BaCaNi2Ru2Ge4 [C222] was studied in DFT-PBEsol (remark: without LO-TO splitting), where its highest-frequency Γ mode without LO–TO splitting equals 286 cm^-1.
Fe₅Si [Cmmm] was studied in DFT-r2SCAN (remark: without LO-TO splitting), where its highest-frequency Γ mode without LO–TO splitting equals 348 cm^-1.
Within DFT-r2SCAN, KSrRhF₆ [P312] ((112̄0)-plane biaxial strain: +1.5%, cell clamped out of plane) (remark: without LO-TO splitting) is found to have a highest-frequency Γ mode without LO–TO splitting of 515 cm^-1.
CaIn₂As₂ [R3̄m] was studied in DFT-PBEsol (remark: without LO-TO splitting), where its highest-frequency Γ mode without LO–TO splitting equals 207 cm^-1.
W₅Ag [Cmmm] (-2% (001) biaxial strain) was studied in DFT-PBEsol (remark: without LO-TO splitting), where its highest-frequency Γ mode without LO–TO splitting equals 206 cm^-1.
Within PET-OMAD-S (machine-learned potential), VPd2 [Immm] (remark: without LO-TO splitting) is found to have a highest-frequency Γ mode without LO–TO splitting of 234 cm^-1.
Within DFT-r2SCAN, NaFeO3 [R-3c] (on the lattice of NaRuO3) (remark: doubtful: the cells may differ in a second way, such as a distortion that only some of them made, so their differences needn't come from the stated change; without LO-TO splitting) is found to have a highest-frequency Γ mode without LO–TO splitting of 439 cm^-1.
Within DFT-HSE06, BaCuBSe₃ [C2/m] (under an applied pressure of 6 GPa) (remark: without LO-TO splitting) is found to have a highest-frequency Γ mode without LO–TO splitting of 782 cm^-1.
Ag2Au [I4/mmm] (+2% biaxial strain in the (001) plane) was studied in DFT-HSE06 (remark: without LO-TO splitting), where its highest-frequency Γ mode without LO–TO splitting equals 142 cm^-1.
Within PET-MAD-S 1.6 (machine-learned potential), InGa₅Sb₆ [P4̄m2] (remark: without LO-TO splitting) is found to have a highest-frequency Γ mode without LO–TO splitting of 224 cm^-1.
Within DFT-HSE06, V₂Al₃ [C2/m] (remark: without LO-TO splitting) is found to have a highest-frequency Γ mode without LO–TO splitting of 380 cm^-1.
YAlF₆ [Fm3̄m] (constrained to the YGaF₆ lattice) was studied in DFT-r2SCAN (remark: without LO-TO splitting), where its highest-frequency Γ mode without LO–TO splitting equals 600 cm^-1.
Within rev-vdW-DF2, Ni3Al [Fm-3m] (remark: without LO-TO splitting) is found to have a highest-frequency Γ mode without LO–TO splitting of 322 cm^-1.
Ba₂TaSnO₆ [P4/mmm] (uniaxially strained by -1.5% along [110]) was studied in MACE-MPA-0 (machine-learned potential) (remark: without LO-TO splitting), where its highest-frequency Γ mode without LO–TO splitting equals 541 cm^-1.
YZr₃ [P4/mmm] was studied in DFT-r2SCAN (remark: without LO-TO splitting), where its highest-frequency Γ mode without LO–TO splitting equals 176 cm^-1.
Within PET-MAD-S 1.6 (machine-learned potential), TiSnGe₂O₈ [Imm2] (remark: without LO-TO splitting) is found to have a highest-frequency Γ mode without LO–TO splitting of 826 cm^-1.
Within DFT-r2SCAN, Sn3Ge5 [Cm] (+1% biaxial strain in the (001) plane) (remark: without LO-TO splitting) is found to have a highest-frequency Γ mode without LO–TO splitting of 258 cm^-1.
Within DFT-PBEsol, MgHfPdIn [F-43m] (remark: without LO-TO splitting) is found to have a highest-frequency Γ mode without LO–TO splitting of 242 cm^-1.
Within DFT-r2SCAN, anti-rutile Ti₂N (uniaxially strained by +1.5% along [110]) (remark: without LO-TO splitting) is found to have a highest-frequency Γ mode without LO–TO splitting of 642 cm^-1.
Within SevenNet-l3i5 (machine-learned potential), BaSrAg₄Ge₂Si₂ [Amm2] ((001)-plane biaxial strain: +4.5%, cell clamped out of plane) (remark: without LO-TO splitting) is found to have a highest-frequency Γ mode without LO–TO splitting of 291 cm^-1.
Within DFT-PBEsol, Cd₆S₂Te₃Se [Cm] (remark: without LO-TO splitting) is found to have a highest-frequency Γ mode without LO–TO splitting of 263 cm^-1.
Within DFT-PBEsol, Mo₂IrNi [Pmmm] (remark: without LO-TO splitting) is found to have a highest-frequency Γ mode without LO–TO splitting of 249 cm^-1.
Pb₂HgSn₃S₆ [C2/m] was studied in SevenNet-l3i5 (machine-learned potential) (remark: without LO-TO splitting), where its highest-frequency Γ mode without LO–TO splitting equals 285 cm^-1.
Pb2SnBr6 [R-3m] was studied in r2SCAN+rVV10 (remark: without LO-TO splitting), where its highest-frequency Γ mode without LO–TO splitting equals 160 cm^-1.